Calculated properties

With MACE-MPA-0+D3(BJ) (machine-learned potential), we obtain for CdZnNb2O7 (C2) a formation energy of -2.2 eV atom⁻¹.